First-principles data

Crystal & System & Theory & Remark & Result \\
\hline
V on Si's site near the interface of SiO2 on the polar faces of 4H-SiC & 1.3 Å into the 4H-SiC from interface 2, the C face, (000-1), of 4H-SiC against SiO2, at a site bonded to 4 C & TASK & one site in one model & trap energy E$_T$ − E$_V$ for the +1/0 transition, with E$_V$ of 4H-SiC 0.99 eV; trap energy E$_T$ − E$_V$ for the 0/-1 transition, with E$_V$ of 4H-SiC 2.08 eV \\
near-interface carbon interstitial in Al$_2$O$_3$/4H-SiC(0001) & 4.0 Å into the amorphous Al2O3 from interface 2, the C face, (000-1), of 4H-SiC against Al2O3, bonded to 1 Al + 2 O at charge +2, bonded to 5 Al at charge -4 & TASK & one site in one model; includes a wider rearrangement of the stack; not converged with the cell's size; the same calculation in HSE06 missed its lab check & trap energy E$_T$ − E$_V$ for the +2/0 transition, with E$_V$ of 4H-SiC 0.12 eV \\